Computed values

free-standing (011) slab of monoclinic (P21/c) ZrO2 with 8 cation layers, NH3 uptake: 3 per 38 Å² per face / r2SCAN+rVV10 (remark: not checked against measurements) / specific surface energy (mean of both faces, relative to the crystal and free NH3 at 0 K): 0.32 J m⁻² / E_form from bulk monoclinic P21/c and free molecular NH3 at 0 K: 95.9 meV per cation / energy of adsorption on the initially bare film, per NH3 (negative when energetically favoured): -1.166 eV
hydroxylated monoclinic HfO2(001), with 7.6 bridging OH per nm², reaction O-H* + WF6 → O-WF5* + HF (first ligand exchange), in-plane supercell area of 1.06 nm² / r2SCAN+rVV10 / highest occupied level of the slab relative to the vacuum level before the reaction: -7.11 eV / lowest unoccupied orbital energy of the unreacted slab on the vacuum scale: -2.31 eV
gas-phase abstraction Rh(acac)(cod) + OH → Rh(CH3C(O)CHC(CH2)O)(cod) + H2O, acac: acetylacetonate, cod: 1,5-cyclooctadiene / PBE0-D3(BJ)//ωB97X-D3(BJ) (remark: the same calculation in ωB97M-V missed its lab check on transition metals' reaction enthalpies) / ΔH_rxn at 298 K: -98.9 kJ mol⁻¹
reaction 3 Rh(acac)3(g) + 4 SiH3CH3(g) → Rh3Si4(s) + 9 CH3CCH(g) + 35/4 CH2CO(g) + 9/2 CO(g) + 12 H2(g) + 19/4 H2O(g), acac: acetylacetonate / RPBE//rev-vdW-DF2 (remark: this method missed its lab check, putting depositions too far uphill) / electronic energy of reaction: 26.43 eV / Δ_rG at 200 °C, p_i = 1 bar for every gas: -0.81 eV / Δ_rG at 300 °C, p_i = 1 bar for every gas: -5.71 eV / Δ_rG at 400 °C, p_i = 1 bar for every gas: -10.61 eV
surface reaction TiF2(ads) + H(ads) → TiF(ads) + HF(ads) on Si/Ti-terminated Ti5Si3(0001) / rev-vdW-DF2 (remark: this method missed its lab check; the program warned about an electronic state) / E_TS − E_IS, with the reactants adsorbed separately as the initial state: 3.16 eV
gaseous FeH2⁺, rearranged, cation of: iron dihydride / ωB97M-V//ωB97X-D3(BJ) / lowest-energy spin multiplicity: 4
amorphous ternary oxide containing indium and gallium in a mole ratio of 1 to 2, O atom (bonded to 2 In and 1 Ga; 1.96 Å from the defect) at an O vacancy (charge +2; the missing O was bonded to 1 In and 2 Ga; nearest metals Ga at 1.8 Å, Ga at 2.2 Å, In at 2.7 Å, Ga at 3.5 Å and Ga at 3.5 Å) / LAK on r2SCAN geometries (remark: such values missed their lab check; a learned potential made the glass; includes a lasting rearrangement of the glass) / nuclear quadrupole coupling constant C_Q of ¹⁷O: 5.16 MHz
a shorted capacitor of polar (Pca21) Hf0.5Zr0.5O2 (001) between Cu(111) electrodes, 8 cation planes thick, ordered alloy, fcc Cu strained to fit the film, abrupt single-domain model, polarization counted from cubic fluorite / r2SCAN+rVV10 (remark: not checked against measurements) / normal component of the electric field within the film (negative if directed against the polarisation): 2.7 MV/cm
amorphous In-Ga-Zn oxide (In:Ga:Zn = 1:3:2), O atom (bonded to 1 In and 2 Ga; to 1 In, 1 Ga and 1 Zn without the defect; 3.45 Å from the defect) at an O vacancy (charge 0; the missing O was bonded to 3 Ga; nearest metals Ga at 1.4 Å, Ga at 1.6 Å, Ga at 3.3 Å, Zn at 3.3 Å and Zn at 3.3 Å) / DFT-r2SCAN (remark: such values missed their lab check; a learned potential made the glass) / nuclear quadrupole coupling constant C_Q of ¹⁷O: 4.29 MHz / asymmetry parameter η of the electric field gradient tensor: 0.47
interstitially incorporated Ru in amorphous In2O3, q = +4, ensemble mean over amorphous models, lowest-energy site in each / DFT-r2SCAN (remark: this method missed its lab check; a learned potential made the glass; charge or spin leaves the guest in some cells; an electronic state is unsure) / separation of the ruthenium atom from its closest neighbor: 1.89 angstrom
unimolecular dissociation pathway (SiCl3)2O⁻ → SiCl3⁻ + SiCl3O in vacuum, parent molecule: hexachlorodisiloxane / ωB97M-V//ωB97X-D3(BJ) (remark: not checked against measurements) / dissociation energy D_0: 3.65 eV
amorphous ternary oxide containing gallium and zinc in a mole ratio of 2 to 1, Ga atom (bonded to 4 O at 1.80 to 1.89 Å) (the lower in coupling of 2 such), undefected host, quenched structure no. 2 / HSE06 on r2SCAN geometries (remark: such values missed their lab check; a learned potential made the glass) / gallium-71 quadrupolar coupling C_Q: -24.3 MHz
Si (elemental silicon), germanium–hydrogen defect pair (Ge_{Si}–H_{i}), charge -1, C3v symmetry, local vibrational mode: the 2nd highest of 2, a bend or wag of H across its bond to Si, 2-fold degenerate / HSE06 at r2SCAN's lattice / harmonic vibrational frequency (64-site supercell, single k-point): 829 cm-1
gaseous trimethoxy(phenyl)silane (SiPh(OMe)3), Si atom (bonded to 3 O and C), isolated gas-phase molecule / RPBE ΔSCF on r2SCAN+rVV10 geometries / Si 2p3/2 photoelectron peak position on a vacuum-referenced binding-energy scale calibrated with one experimental line: 106.95 eV / ΔBE(Si 2p3/2) vs. gas-phase SiH4 (reference Si bonded to 4 H): -0.15 eV
isolated neutral Zn–Nb atom pair, lowest-energy state found, with respect to the isolated atoms / scalar-relativistic ωB97M-V (remark: not checked against measurements) / interaction energy ΔE_int at 2.2 Å: 0.520 eV / interaction energy ΔE_int at 2.4 Å: -0.051 eV / interaction energy ΔE_int at 2.6 Å: -0.295 eV
clean (110)-oriented tungsten surface, one impact of a neutral 25 eV H atom, launched straight down at a 0 K slab, toward a spot 0.1 Å from the highest W atom, on a line 0.10 Å from a top W and 1.48 Å from another W 2.1 Å below the top / r2SCAN molecular dynamics (remark: one trajectory, not a mean; leaves out the loss to the electrons, which may be larger) / maximum penetration depth of H below the topmost surface atom (negative if above it): -0.80 angstrom / r_min(projectile–W) over the trajectory: 0.81 angstrom / maximum recoil energy of any W target atom: 0.52 eV